Computed values

Within HSE06 ΔSCF on r2SCAN+rVV10 geometries, a Cl atom (in ClF2; bonded to 2 F, and to O of the surface) of reacted ClF3 (split into ClF2 (on O and Zn) and F (on Zn)) on hydroxylated (0001) surface of wurtzite ZnO with 5.6 bridging OH groups per nm² (coverage 0.92 × 10¹⁴ cm⁻²) (remark: not checked against measurements; the slab has an unscreened polarization field; other products may be lower; less sure, as electrons probably drifted into a level that the hole pulls down) is found to have a ΔEB(Cl 2p3/2) relative to Cl bound to 3 F in ClF3(g) of -5.87 eV.
Within transition-state theory on rev-vdW-DF2//r2SCAN+rVV10, the etch step (*NH)2(*O)SiF + HCl(g) → (*NH)2SiClF + *OH (HCl breaking the Si-O back bond) on amorphous Si2N2O with 1.7 NH2, 3.4 OH and 3.4 NH per nm² (at the Si that starts bonded to F at 1.59, O at 1.64, N at 1.69 and N at 1.71 Å, whose 1.64 Å bond breaks, 1.18 nm² cell) (remark: r2SCAN+rVV10 missed its lab check on barriers; a higher saddle may lie on the way; its edge-sharing tetrahedra may be unusually reactive; one patch of a glass that a learned potential made; one site of one small amorphous model; the surface is metastable, as it has a lower form) is found to have a base-10 logarithm of the reaction rate in s⁻¹ per unoccupied site, starting from the gaseous reactant at 1 Torr and 250 °C of -7.8 and a base-10 logarithm of the reaction rate in s⁻¹ per unoccupied site, starting from the gaseous reactant at 1 Torr and 600 °C of -3.6.
Within r²SCAN, an O atom (bonded to 3 In at 2.05 to 2.10 Å) in In2O3 in the amorphous phase (quenched sample no. 5, free of defects) (remark: such values missed their lab check; a learned potential made the glass; the sign means little, as η is near 1) is found to have a ¹⁷O quadrupole coupling constant (C_Q) of 3.31 MHz and an asymmetry parameter of the nuclear quadrupole interaction of 0.93.
The reaction O-H* + SiH3(NiPr2) → O-SiH3* + HNiPr2 (first ligand exchange) on hydroxylated β-Ga2O3(010), with 5.8 terminal OH and 5.8 bridging OH per nm² (1.37 nm² cell) was studied in r2SCAN+rVV10, where its calculated gap between the highest occupied and lowest unoccupied levels of the unreacted thin slab (surface states included) equals 3.40 eV.
Within r2SCAN+rVV10, the etch reaction AlF3(s) + 2 Htfac(g) → AlF(tfac)2(g) + 2 HF(g) (tfac = trifluoroacetylacetonate) of bulk AlF3 in R-3c is found to have an overall reaction energy per atom removed of 2.37 eV.
The band of the rock of CH3 bonded to two Zn (mixed with the motion of the slab's own bonds; the lower in wavenumber of 2 such; one mode per cell) at the reacting site after the step AlMe2* → AlMe* + Me* (earlier: AlMe3 monomer dissociates at its bond to Me) on uncovered amorphous InGaZnO4 (1.2 nm² surface cell) was studied in GGA-PBEsol (remark: not checked against measurements; one small patch, and a learned potential made the glass; the product may have lower forms), where its IR band intensity per simulation cell (electric field along the surface normal) equals 0.1 km/mol.
Within HSE, O vacancy with added H near the amorphous ZrO2/amorphous Al2O3 interface (0.1 Å from interface 1 on the amorphous Al2O3 side) (remark: one site in one model; includes a wider rearrangement of the stack; not checked against measurements) is found to have an energy to release H to an interstitial site 4.7 Å into amorphous Al2O3, Fermi level at the CBM of amorphous ZrO2 of -0.20 eV.
Within HSE, the molybdenum interstitial (Mo(i)) in MgSe8Zn7 in F-43m, #216 (atomically ordered alloy, each species in equilibrium with its pure elemental phase) (remark: a lower state may be missing; a hybrid suits this metal reservoir poorly; not checked against measurements) is found to have a defect formation energy with EF halfway between the VBM and CBM of 3.53 eV, a q minimizing the formation energy E_f(q) at EF = Eg/2 above the VBM of 2 e, a formation energy at the VBM for charge state +3 of 0.34 eV, a formation energy at the VBM for charge state +2 of 1.03 eV, a formation energy at the VBM for charge state +1 of 2.46 eV and a formation energy at the VBM for charge state 0 of 4.72 eV.
The reaction C2H5* → H* + C2H4(g) (β-hydride elimination; the group's β H atom goes to a surface As atom that is bonded to its site) at a threefold atom at the trench's edge and the dimer atom that it bears (In-C2H5 and bare As) on β2 phase of the otherwise clean InAs(001)-(2×4) surface (2.96 nm² supercell) was studied in transition-state theory on HSE06-D3(BJ)//r2SCAN+rVV10 (remark: not checked against measurements), where its lg(k/s⁻¹), path start → TS, at 400 °C equals 3.0, its lg(k/s⁻¹), path start → TS, at 550 °C equals 4.8 and its lg(k/s⁻¹), path start → TS, at 700 °C equals 6.1.
Within PBEsol + harmonic transition-state theory on rescaled r2SCAN geometries and vibrations, B migration by the interstitial mechanism in Ti5Si3 in P63/mcm (in the fastest direction, along [001]) (remark: not checked against measurements) is found to have a log10 of the diffusion coefficient in m²/s at 100 °C of -44.1, a log10 of the diffusion coefficient in m²/s at 400 °C of -26.9, a log10 of the diffusion coefficient in m²/s at 800 °C of -18.9, a diffusion activation energy Q (from the slope of the Arrhenius plot at 400 °C) of 2.86 eV and a common logarithm of the diffusion frequency factor D₀ in m²/s at 400 °C of -5.5.
An In atom (with a share of the trapped electrons; neighbours O at 2.07, 2.15, 2.26, 2.33 and 2.37 Å; nearest metal In at 2.89 Å; 4.11 Å from the defect) at interstitial H (charge -1; as a hydroxyl; nearest metals In at 2.5 Å, In at 2.5 Å, In at 2.6 Å, In at 2.9 Å and In at 2.9 Å) in amorphous InZnO_x (In/Zn = 5/1) was studied in r²SCAN (remark: a learned potential made the glass; the structure isn't a minimum in HSE06; it may ionize in a larger cell; metals trap two of the electrons, and in HSE06 such forms are almost never as stable as charge +1; includes a lasting rearrangement of the glass), where its change in atomic-sphere s occupancy Δns (same atom, with the defect minus without) equals 0.08.
Within LAK on r2SCAN geometries, a Ga atom (bonded to 4 O; 2.80 Å from the defect) at interstitial H (charge -1; as a hydroxyl; nearest metals Ga at 2.4 Å, Ga at 2.5 Å, Zn at 2.8 Å, Ga at 2.8 Å and Zn at 3.3 Å) in amorphous GaZnO_x (Ga/Zn = 1/2) (remark: such values missed their lab check; a learned potential made the glass; it may ionize in a larger cell; metals trap two of the electrons, and in HSE06 such forms are almost never as stable as charge +1; includes a lasting rearrangement of the glass) is found to have a ⁷¹Ga QCC (C_Q) of -19.0 MHz.
InSb (F-43m) at a substitutional Te doping level of 2.3×10²⁰ cm⁻³ (Sb-site dopant fraction x = 1.56%) (neutral dopant superlattice, r2SCAN+rVV10 cell parameters of the undoped host) was studied in r²SCAN (remark: the same calculation in HSE06 missed its lab check), where its SOC-induced change in the optical effective mass (undoped host, rigid-band approximation, same electron concentration) equals 0.0 %.
The reaction Pb* + 2 F* + 2 CH3OH(g) → Pb vacancy + Pb(OCH3)2(g) + 2 HF(g) at a top Pb atom (originally bonded to 7 F) on (111) face of β-PbF2 (1.35 nm² supercell) was studied in rev-vdW-DF2//r2SCAN+rVV10 (remark: r2SCAN+rVV10 missed its lab check on which materials etch; may include a rearrangement of the surface; the vacancy's form may be peculiar to r2SCAN+rVV10), where its overall reaction energy per atom removed equals 4.24 eV.
Within PBEsol ΔSCF on r2SCAN+rVV10 geometries, an N atom (bonded to 2 C and Hf, and to Hf of the surface) of intact adsorbed Hf(NMe2)4 on aminated monoclinic HfO2(001) slab with 3.8 NH2 and 3.8 OH per nm², both in bridge sites (coverage 0.95 × 10¹⁴ cm⁻²) (remark: its lab check passed, but had no case like this; the surface is metastable, as it has a lower form; at best metastable, as a reacted form is lower) is found to have a BE(N 1s) relative to E_vac of the surface prior to adsorption (single-line experimental calibration) of 401.97 eV.
Within LAK on r2SCAN geometries, a Ga atom (with a share of the trapped electrons; neighbours O at 1.91, 1.91 and 1.93 Å; nearest metal Zn at 2.56 Å; 1.54 Å from the defect) at an O vacancy (charge 0; the missing O was bonded to 1 Ga and 2 Zn; nearest metals Ga at 1.5 Å, Zn at 1.7 Å, Zn at 2.2 Å, Zn at 3.1 Å and Zn at 3.2 Å) in amorphous 1:1:4 indium-gallium-zinc oxide (remark: such values missed their lab check; a learned potential made the glass) is found to have a ⁷¹Ga QCC (C_Q) of -19.2 MHz and an asymmetry parameter of the nuclear quadrupole interaction of 0.44.
The reaction Si-O + HCl → Si-Cl + H-O of one molecule with one Si-O bond in HfSiO4 glass (a single typical 1.62 Å bond between the attacked Si (bound to 4 O) and the leaving O (bound to 2 Si, bond angle 138°)) was studied in PBE0-D3(BJ) on r2SCAN+rVV10 geometries (remark: a learned potential made the glass; the attacked bond doesn't fully break), where its calculated electronic gap of the cell at k = 0 in the transition state (TS) equals 5.96 eV and its calculated band gap Eg of the simulation cell (Γ point, product) equals 6.33 eV.
an O vacancy with added 2 F near the interface of amorphous SiO2 on amorphous InGaZnO4 (6.3 Å into the amorphous InGaZnO4 from interface 2) was studied in HSE (remark: one site in one model; its depth differs with its charge; not checked against measurements), where its −ΔE for the capture of 2 free F atoms, with q = 0 before and after capture equals 9.55 eV.
An ordered monolayer of the carboxylic acid C13H26O2 (R-COOH → RCOO* + ½ H2, R = dodecyl) on bare Mo2N(001) in its β phase (packing density 3.69 molecules/nm², 2 per supercell) was studied in optB88-vdW on rev-vdW-DF2 geometries (remark: not checked against measurements; r2SCAN+rVV10's magnetism here may be an artefact; the uncoated surface has a lower, rebuilt form), where its SAM formation energy per molecule vs the unfunctionalized surface and gas-phase precursor (negative if exothermic) equals -3.73 eV.
Within r2SCAN+rVV10, the reaction O-Ti(C5H5)(NMe2)2* + H2O → O-Ti(C5H5)(NMe2)(OH)* + HNMe2 (co-reactant's ligand exchange; following O-H* + TiCp(NMe2)3 → O-Ti(C5H5)(NMe2)2* + HNMe2; the grafted Ti is bonded to one O of the surface) on SiO2(101) (α-cristobalite, 4.9 single silanols/nm²) (cell area 1.63 nm²) is found to have a calculated E_LUMO − E_HOMO of the thin slab after the step (surface states counted, any volatile product removed) of 2.97 eV.
Within r²SCAN, a free-standing 1.7 nm thick (110) film of AuAl2 in Fm-3m (8 atomic layers) (remark: not checked against measurements) is found to have a formation energy per atom relative to the parent bulk crystal at 0 K of 0.177 eV per atom and a (E − E_bulk)/A at 0 K (A the nominal surface area) of 1.34 J m-2.
The etch step (*Ge)GeF3 + HF(g) + H2O(g) → *GeH + GeF4(g) + H2O(g) (HF breaking the last Ge-Ge back bond, with H2O as the proton's relay; once the site has reacted with 2 HF) on Ge(111) with a single hydrogen atom chemisorbed on each first-layer germanium atom (cell area 1.25 nm²) was studied in r2SCAN+rVV10 (remark: may include the relief of strain in an etched pit; other bonds change too; the product probably lies well above its usual form), where its ΔE_ZPE (separated reactants → separated products) equals -0.03 eV.
the reaction MoOCl4* → MoOCl3* + Cl* on Si-terminated tetragonal MoSi2(112) precovered with 5.6 I per nm² (1.24 nm² cell) was studied in harmonic transition-state theory on optB88-vdW//rev-vdW-DF2 (remark: the same calculation in rev-vdW-DF2 missed its lab check on clean surfaces' barriers; the surface itself rearranges; the layer rearranges into a higher form than its reference, and a lower one may exist; the search may have missed a lower arrangement of the layer; any barrier to entering the layer is left out; may be too fast, as any rise to the separated fragments isn't counted), where its log10(sr) at 300 °C, with sr the reactive sticking coefficient without blocking by the layer equals 0.0.
An In atom (bonded to 4 O and 1 H; to 5 O without the defect; 1.86 Å from the defect) at an O vacancy with one H 2.9 Å away (charge -1; as H on metal; the missing O was bonded to 1 In and 3 Zn; the metals nearest to the vacant site are Zn at 1.5 Å, Zn at 1.6 Å, Zn at 1.9 Å, In at 2.7 Å and In at 2.9 Å) in amorphous InZnO_x (In/Zn = 1/2) was studied in HSE06 on r2SCAN geometries (remark: such values missed their lab check, which had only other elements; a learned potential made the glass; metals trap two of the electrons, and in HSE06 such forms are almost never as stable as charge +1), where its ¹¹⁵In quadrupolar coupling constant C_Q equals 241 MHz.
Within LAK on r2SCAN geometries, an O atom (neighbours Ga at 1.86 Å (which has 4 O), Ga at 1.92 Å (3 O), Ga at 1.93 Å (4 O); 2.87 Å from the defect) at an O vacancy holding one H (charge 0; as H on metal; the missing O was bonded to 1 In and 2 Ga; nearest metals Ga at 1.8 Å, Ga at 2.3 Å, Ga at 3.1 Å, In at 3.4 Å and Ga at 3.5 Å) in amorphous In-Ga-Zn oxide (In:Ga:Zn = 1:2:1) (remark: not checked against measurements; a learned potential made the glass; this form is never the stable one in HSE06) is found to have an oxygen-17 isotropic hyperfine coupling (HFC) of -70.6 MHz, a principal ¹⁷O hyperfine coupling constant of smallest magnitude of -60.7 MHz, a principal value of A(¹⁷O) with the second-largest magnitude of -60.9 MHz and a largest-magnitude principal value of the ¹⁷O hyperfine tensor of -90.1 MHz.
Within rev-vdW-DF2, SiCl3N(CH3)2* dissociation to SiCl2N(CH3)2* + Cl* over Si-terminated HfSi(210) (lattice constants b < c < a) (remark: this method missed its lab check) is found to have an Ea from the adsorbed reactant of 0.11 eV and an Ea,app (from the gas-phase reactant) of -0.81 eV.
A Si dangling bond (backed by three Si, a model of the Pb1 centre) near the interface of Si4O5N2 on a Si(001) substrate (1.0 Å into the Si from interface 2, total charge 0, reaction: Si-F → bare Si + F in a nearby bond) was studied in r²SCAN (remark: one path at one site in one model; the bonds that change differ from those named; may include a change elsewhere in the stack; not checked against measurements), where its barrier for the forward reaction equals 2.41 eV.
Within HSE, monoclinic (P21/c) ZrO2 with Ga on 9.38% of the cation sites and V on 9.38% of the cation sites (stress-free, one quasi-random Zr26Ga3V3O64 cell) (remark: not checked against measurements) is found to have a short lattice constant of the pseudocubic cell of 5.095 Å, an intermediate pseudocubic lattice constant of 5.105 Å and a largest pseudocubic lattice parameter of 5.369 Å.
Within RPBE//rev-vdW-DF2, the reaction CH3CH2OH* → CH2CH2OH* + H* on Mo(110) precovered with 8.9 Cl per nm² (1.12 nm² cell) (remark: not checked against measurements; the layer rearranges into a higher form than its reference, and a lower one may exist) is found to have a reaction energy relative to isolated adsorbed species, without coadsorbate interactions of 2.28 eV.
Within r2SCAN on HSE06 geometries, niobium on the silicon site (Nb(Si)) in β-trisilicon tetranitride (charge 0, spin 1/2, about Cs symmetry, nucleus: Si with 4 N at 1.70 to 1.73 Å, 3.2 Å from the atom with the most spin) is found to have a Voronoi spin population of the atom of 0.007 electrons.
Within GGA-PBEsol, monolayer GeS (SnS type) (at +4% biaxial strain, in a form that is relaxed from a start with the two planes slid opposite ways, and the metals close together between the chalcogens, on the polar form's lattice) (remark: not checked against measurements) is found to have an energy relative to the polar phase of 39.63 meV per 4-atom cell.
defect complex of Sn_Ga and F near the interface of amorphous HfO2 on amorphous InGaZnO4 (1.1 Å from interface 1 on the amorphous InGaZnO4 side) was studied in r²SCAN (remark: one site in one model; shallow levels aren't counted; the passivant doesn't stay bonded at the defect; includes a wider rearrangement of the stack), where its equilibrium charge state for EF = E_VBM of a-InGaZnO4 equals 2 e and its thermodynamically stable charge state for EF at the a-InGaZnO4 CBM equals 0.00 e.